{"compound": "amorphous HfO2 with 6.7 OH groups/nm²", "system": "surface O atom (bonded to H and Hf, and to Hf of the adsorbate; donating an H bond to O; 2.7 Å below the adsorbate-free surface's top heavy atom) beside the adsorbed product of the step O-H* + O-HfCl3* → (O)2HfCl2* + HCl (earlier: HfCl4 binds at O-H and loses Cl as HCl), surface concentration Γ = 0.84 nm⁻²", "method": "r2SCAN on r2SCAN+rVV10 geometries", "remark": "one small patch, and a learned potential made the glass; the product may have lower forms", "atoms-in-molecules (AIM) charge on O in the ground state [e]": -1.30, "Bader charge on O in the core-hole state, including the charge of the hole [e]": -0.86}